Calculated properties

formula  symmetry  case  theory  remark  result
bare C54-TiSi2(001)  -  C atom (bonded to 3 H and Si; one of 3 alike) of intact adsorbed SiMe3Cl, coverage 0.64 per nm²  r²SCAN on r²SCAN+rVV10 geometries  the thin slab distorts; the surface is metastable, as it has a lower form; at best metastable, as a reacted form is lower  initial-state Bader charge of C (no core hole) -0.75 e; full span of initial-state C 1s XPS shifts within the set of like atoms (highest − lowest) 0.24 eV
free-standing rutile (P42/mnm) TiO$_2$(001) slab with 10 cation layers  -  1:1 replacement of oxygen by NH, 4 per side in a 84 Å² (2×2) cell  r²SCAN+rVV10  not checked against measurements  average Bader charge per cation in cation layer 1 from each surface, both sides averaged 2.16 e; average Bader charge per cation in cation layer 2 from each surface, both sides averaged 2.27 e; average Bader charge per cation in cation layer 3 from each surface, both sides averaged 2.33 e; average Bader charge per cation in cation layer 4 from each surface, both sides averaged 2.34 e; average Bader charge per cation in cation layer 5 from each surface, both sides averaged 2.36 e
aqueous cleavage of the Si-C bond of Si(OH)3-CH2Cl (a cluster model of a low-k film, as made or after a plasma) by HF  -  with 3 extra explicit water molecules and 1 M etchant, via an associative route  DLPNO-CCSD(T)/CBS//B3LYP-D4 plus ωB97M-V/SMD solvation  this method missed its lab check  Gibbs free energy of activation ΔG‡ at 25 °C for the greatest climb from the reactants or any previously reached minimum 152.1 kJ mol⁻¹; decadic logarithm of the Eyring–Polanyi rate per bond in s⁻¹ at 25 °C with etchant at 1 mol dm⁻³ -13.8
free-standing GaS monolayer with an O adatom  -  -  dielectric-dependent range-separated hybrid r²SCAN  -  lowest-energy charge state for a mid-gap Fermi level 0.00 e; stable charge state, max. 0.00 e; lowest accessible stable charge state q -1 e
*CCHO + *O → *CCO + *OH on Ru(10-15)  -  -  harmonic transition-state theory on r²SCAN+rVV10//rev-vdW-DF2  the same calculation in rev-vdW-DF2 missed its lab check on barriers  log10 k$_{fwd}$ (s⁻¹ per site, unit coverages) at 200 °C -9.6; log10 k$_{fwd}$ (s⁻¹ per site, unit coverages) at 300 °C -5.5; log10 k$_{fwd}$ (s⁻¹ per site, unit coverages) at 400 °C -2.7; log10 k$_b$ (s⁻¹ per site, unit coverages) at 300 °C -2.1
Ir  Fm-3m  Cu on Ir's site at the intrinsic stacking fault on (111)  PBEsol on r²SCAN geometries  not checked against measurements  segregation energy at the site closest to the fault plane (negative = bound) -0.281 eV
bare (111)-oriented rhodium surface  -  C atom (in C6H18HfN3; bonded to 3 H and N; C-N 1.47 Å; one of 5 alike) of the adsorbed product of the step Hf(NMe2)4 → Hf(NMe2)3* + NMe2*, adsorption density 1.01 nm⁻²  r²SCAN ΔSCF on r²SCAN+rVV10 geometries  its lab check passed, but had no case like this; the product may have lower forms  carbon 1s electron binding energy below the Fermi level after calibration against a single experimental peak 285.38 eV
one Ti atom on free-standing monolayer 1T-PtS2 with two S vacancies, one in each face and as close as they can be  -  -  RPBE on r²SCAN+rVV10 geometries  the same calculation in r2SCAN+rVV10 missed its lab check; may not be converged; the empty opening is metastable  saddle-point energy for passing through, measured from the free-atom limit -5.16 eV
gas-phase reaction CrO2I2 → CrO2I + I  -  -  a collision-limit estimate on r²SCAN-D4//PBE0-D3(BJ)  not checked against measurements  common logarithm of an upper bound on the high-pressure-limit rate constant in s⁻¹ at 200 °C -5.9; common logarithm of an upper bound on the high-pressure-limit rate constant in s⁻¹ at 300 °C -1.9; common logarithm of an upper bound on the high-pressure-limit rate constant in s⁻¹ at 400 °C 0.9
Mo at the Σ9 (221)[1-10] symmetric tilt grain boundary in fcc Cu  -  substituting for Cu, 1.3 solute atoms per nm²  PBEsol + Landauer transport  the same calculation in r2SCAN missed its lab check on pure metals' clean boundaries; what a magnetic solute adds depends strongly on the functional; the functionals differ on the solute's moment; may not be converged; its magnetic state is unsure  AR_↑ 1.12 fΩ m²; specific resistance, ↓ spin channel only 1.12 fΩ m²
amorphous In-Ga oxide (In:Ga = 1:2)  -  H atom (neighbours Ga at 1.58 Å (which has 3 O); nearest O at 2.69 and 2.75 Å) at an O vacancy holding one H (charge 0; as H on metal; the missing O was bonded to 2 Ga; nearest metals Ga at 1.6 Å, Ga at 1.9 Å, Ga at 2.6 Å, In at 3.2 Å and Ga at 3.5 Å)  DFT (r2SCAN)  a learned potential made the glass; it may ionize in a larger cell; this form is never the stable one in HSE06  atomic s spin population ρ$_s$ in the PAW sphere 0.042 electrons
wurtzite Al$_{0.67}$Sc$_{0.33}$N doped with 8.33% Ga on the cation sites  -  (0001) film, -1% biaxial strain, Al$_{28}$Sc$_{16}$Ga$_4$N$_{48}$ SQS cell, homogeneous polarization switching via the h-BN-like structure  DFT (PBEsol)  not checked against measurements  ΔE$_{sw}$ (switching barrier) 272.9 meV per formula unit; end-point energy difference of the switching path (final minus initial) at fixed dopant arrangement 1.7 meV per formula unit
InGaZnO4  P2/m  P on O's site, Ga and Zn ordered in rows, charge 0, spin 1/2, on the O site with 2 Ga and 2 Zn at a mean 2.03 Å, about Cs symmetry, nucleus: Zn with 4 O at 1.92 to 2.04 Å and 1 P at 2.42 Å, 2.42 Å from the atom with the most spin  PBEsol on HSE06 geometries  this charge is never the stable one  zinc-67 nuclear quadrupole coupling constant (NQCC) -8.47 MHz; Voronoi spin population of the atom 0.087 electrons
gas-phase reaction SnH3(OEt) → SnH3(OH) + C2H4  -  -  ωB97M-V//PBE0-D3(BJ)  not checked against measurements  reaction enthalpy at 298 K 54.6 kJ mol⁻¹; reaction Gibbs energy, Δ$_r$G, at T = 298 K and p = 1 bar 8 kJ mol⁻¹; reaction Gibbs energy, Δ$_r$G, at T = 500 K and p = 1 bar -26 kJ mol⁻¹; reaction Gibbs energy, Δ$_r$G, at T = 700 K and p = 1 bar -59 kJ mol⁻¹
Hf$_{0.5}$Zr$_{0.5}$O$_2$ (polar orthorhombic Pca2₁) doped with Ga on 6.25% of the cation sublattice and charge-balanced by vacancies on 1.56% of O sites  -  (001) film, -1% epitaxial strain, one Hf$_{15}$Zr$_{15}$Ga$_2$O$_{63}$ SQS supercell  r²SCAN+rVV10  -  effective coordination number of O 3.4; average length of bonds to O 2.116 Å
Si$_3$H$_8$(ads) on CoSi$_2$(111) with Si termination  -  -  rev-vdW-DF2  this method missed its lab check; an adsorbed state has a lower form, perhaps behind a barrier  adsorption energy, with more negative values meaning stronger binding -0.52 eV; energy of formation from SiH$_4$(g) and H$_2$(g) -0.36 eV
gas-phase reaction IrI3 + H2 → IrHI2 + HI  -  -  PBE0-D3(BJ)  not checked against measurements; a ground state's spin is unsure  reaction enthalpy at 298 K 27.3 kJ mol⁻¹; reaction entropy at 298 K and 1 bar 29 J/(mol K)
Al on Hf's site in free-standing monolayer 1T-HfS2  -  -  rev-vdW-DF2  depends on the cell's size; a carrier spreads over the cell; a lower bound, as the guest's own compounds aren't counted; not checked against measurements  formation energy at q = 0 under hafnium-rich conditions with face-centered cubic aluminum as the Al source 3.05 eV; formation energy at q = 0 under sulfur-rich conditions with face-centered cubic aluminum as the Al source -1.67 eV
Al-substituting W at the [001] symmetric tilt Σ5 (310) grain boundary in CsCl-type RuAl  -  one impurity atom per 0.84 nm²  DFT (r2SCAN)  not checked against measurements  minimum segregation energy over all sites, relative to a substitutional site in bulk RuAl (negative if bound) 0.47 eV
orthorhombic NiSi  Pnma  freestanding (100) thin film (t = 1.28 nm), 20 atomic layers thick, Si surface and Ni subsurface layers on each side, 0.87 Å apart before relaxation  RPBE on rescaled r²SCAN geometries  -  electronic density of states at the Fermi energy, N(E$_F$) 0.477 states/(eV atom)
gas-phase dissociation Sn(iPr)(NMe2) → Sn(NMe2) + iPr  -  -  ωB97M-V//ωB97X-D3(BJ)  not checked against measurements  energy required to break the bond at T = 0 K 2.06 eV
In-Ga-Zn oxide (amorphous, 3:1:2 metal atomic ratio)  -  O atom (bonded to 4 In; 3.90 Å from the defect) at an O vacancy (charge +2; the missing O was bonded to 2 In and 2 Zn; nearest metals Zn at 2.1 Å, In at 2.4 Å, In at 2.5 Å, Zn at 2.5 Å and In at 3.2 Å)  DFT (r2SCAN)  not checked against measurements; a learned potential made the glass; without the cell's charged background, about 0.2 eV higher per unit of positive charge; with the core hole its sign may differ  initial-state oxygen 1s core-electron binding energy minus its mean value in the film without defects 0.23 eV; O 1s BE shift (initial state only, same atom, defective minus pristine) 0.52 eV
gas-phase reaction Mo(EtCp)2H2 → Mo(EtCp)2H + H  -  -  PBE0-D3(BJ)  -  interatomic distance from molybdenum to the hydrogen atom of the leaving ligand in the reactant 1.674 Å; total Wiberg-Mayer bond index to the leaving ligand 0.76; relaxed stretching force constant of the bond being broken 214 N/m; Bader fragment charge of the leaving ligand before dissociation -0.26 e; D$_e$ (frozen fragment geometries) 296 kJ mol⁻¹
initially bare AlN(10-10), after adsorbing 8.6 Cl per nm²  -  reaction Cl(g) → Cl(surface), 0.93 nm² cell  RPBE//r²SCAN+rVV10  not checked against measurements; a rebuilt layer, which a real surface needn't reach  mean energy change of the reaction on going from zero to this coverage -2.45 eV